{"formula": "4H-SiC", "case": "zinc substituting for carbon, 4H polytype, hexagonal (h) C site, charge -1, 1 unpaired electron, no free-carrier scattering, averaged over directions", "xc": "r²SCAN + T-matrix and Boltzmann transport", "remark": "this method missed its lab check on dopants that give free carriers; the defect's scattering is probably a little low; leaves out scattering by the defect's spin or reorientation; rough, as its electronic state depends on the k-points", "defect concentration at which κ_latt(300 K) is 10% below its defect-free value [per cm³]": 9.3e+17, "defect concentration at which κ_latt(300 K) is 50% below its defect-free value [per cm³]": 2.2e+19}